Tl2Ge(BO3)2 (R-3m, #166); r2SCAN meta-GGA; ΔE_f: -1.85 eV atom⁻¹
Be5Al3B4 (P-43m, #215); DFT (PBE); ΔE_f: -0.03 eV atom⁻¹
LiMnSb (P4/nmm, #129); r2SCAN+rVV10; ΔE_f: -0.50 eV atom⁻¹
K2CoFe2O6 (C222, #21); r2SCAN+U; ΔE_f: -1.44 eV atom⁻¹